Computed values

- zincblende GeSi, potassium-on-germanium substitution: HSE (remark: not converged with the cell's size) transition level above valence band (0/-1) 0.70 eV, transition level below conduction band (0/-1) 0.39 eV
- gas-phase dissociative electron attachment e⁻ + NbF4(OiPr) → NbF4⁻ + OiPr: B2GP-PLYP-D3(BJ)//ωB97X-D3(BJ) (remark: not checked against measurements) thermochemical threshold energy at 0 K 2.62 eV
- MoOCl₄* → MoOCl₃* + Cl* on Mo(321) precovered with 7.2 CH₃/nm², 1.11 nm² cell: rev-vdW-DF2 (remark: this method missed its lab check on clean surfaces' barriers; the saddle has no imaginary mode on a rigid slab; the layer rearranges into a higher form than its reference, and a lower one may exist; the search may have missed a lower arrangement of the layer) energy of the transition state less that on the clean surface, both relative to the gas 3.79 eV
- rutile SnO2 (space group P42/mnm), S on O's site, charge +1, spin 1/2, about C2v symmetry, nucleus: Sn with 5 O at 1.91 to 2.08 Å and 1 S at 2.36 Å, 2.36 Å from the atom with the most spin: DD-PBE0 on HSE06 geometries (remark: this charge is never the stable one) net spin on the atom (in its Voronoi cell) -0.005 electrons
- polar orthorhombic hafnium(IV) oxide (space group Pca2₁), fluorine–titanium complex (F_O–Ti_Hf), charge -1, spin 1, on the O site with 3 Hf at a mean 2.10 Å, about C1 symmetry: DD-PBE0 on HSE06 geometries (remark: the electron may be partly the host's own) net spin on all the F atoms 0.04 electrons, net spin on all the Hf atoms 0.08 electrons, net spin on all the O atoms 0.23 electrons, net spin on all the Ti atoms 1.66 electrons
- bare InAs(001)-β2(2×4), neutral Al atom on In's site, 2.96 nm² cell: rev-vdW-DF2//r²SCAN+rVV10 (remark: r2SCAN+rVV10 missed its lab check) segregation energy from the sixth atomic layer to the second atomic layer (a fourfold site) (negative if favourable) 0.25 eV, segregation energy from the sixth atomic layer to the second atomic layer (a threefold site) (negative if favourable) 0.41 eV, segregation energy from the sixth atomic layer to the fourth atomic layer (negative if favourable) -0.02 eV
- amorphous indium gallium zinc oxide with an atomic ratio of In:Ga:Zn = 4:2:3, O atom (neighbours Ga at 1.86 Å (which has 4 O), Zn at 1.92 Å (4 O), Zn at 2.05 Å (5 O); 2.64 Å from the defect) at an O vacancy with one H 2.7 Å away (charge -1; as H on metal; the missing O was bonded to 1 In, 1 Ga and 1 Zn; the metals nearest to the vacant site are Zn at 1.8 Å, In at 1.8 Å, In at 2.8 Å, In at 2.9 Å and Ga at 3.1 Å): HSE06 on r²SCAN geometries (remark: such values missed their lab check; a learned potential made the glass; metals trap two of the electrons, and in HSE06 such forms are almost never as stable as charge +1; the sign means little, as η is near 1) quadrupole coupling C_Q of ¹⁷O 5.50 MHz, field-gradient asymmetry η 0.91
- the gas-phase dissociation BCl2(iPr-amd)⁺ → BCl2 + iPr-amd⁺ (rearranged), iPr-amd: N,N'-diisopropylacetamidinato: ωB97M-V//ωB97X-D3(BJ) (remark: not checked against measurements) dissociation energy at 0 K 2.95 eV